First-principles data

crystal  symmetry  case  functional  remark  total magnetic moment per atom [Bohr magnetons per atom]
MgMnNi2N  P4/mmm  -  DFT (PBEsol)  -  0.36
UGeSe  I4/mmm  +1.5% uniaxial strain along [001]  LDA (VWN)  -  0.60
Sc4ZrFe5  P4/mmm  at 4 GPa  HSEsol  doubtful  0.86
CsGdTe2  P63/mmc  -  DFT-LDA  -  1.75
Mn3B4  Immm  at 4 GPa  r2SCAN meta-GGA  -  0.99
CrPt  Pmma  -  MS2  -  0.00
EuMg5  F-43m  -  DFT (PBEsol)  -  1.20
Mn4Fe7RhSi4  P-43m  -  DFT-LDA  -  0.81
CuFeCl3Br  P1  -  DFT (PBEsol)  -  0.00
U3O8  Cmmm  initial structure: C222  OFR2  -  0.18
NpMn2Ge2  I4/mmm  -  PBEsol+SOC  not the ground state  1.35
Fe2InTaO6  R3  -  DFT (PBEsol)  -  0.01
CsScMnI6  P312  -3% biaxial strain in the (0001) plane  DFT (PBEsol)  -  0.56
CaVMnP2  I-4m2  -  r2SCAN meta-GGA  doubtful  0.39
CoIrF6  P-3  -  DFT (PBEsol)  -  0.33
Ti2CoMg  F-43m  -  PBEsol+SOC  -  0.29
Mg3MnO4  Pmmm  under biaxial strain of +1.6% in the (010) plane  HSE06 hybrid DFT  -  0.00
ZrVSi2O7  C2  ferromagnetic (010) sheets with alternating magnetization  HSE06 hybrid DFT  -  0.00
Fe5Ir4  I4/mmm  [110], [001] shear strain component = +3.6%  r2SCAN meta-GGA  not the ground state  1.55
Ir3Co  I4/mmm  -  DFT-LDA  -  0.00
FeCo5Ga4  P4/mmm  +0.8% biaxial strain in the (100) plane  r2SCAN meta-GGA  -  0.62
Mn3Co5  Pmm2  -  DFT (PBEsol)  -  0.22
KOsOCl4  C2/m  -  HSE06+D3(BJ)  doubtful: the k-mesh, or the interpolation on it, may be too coarse  0.14
MnBr2Cl  Ama2  -  rVV10  -  1.00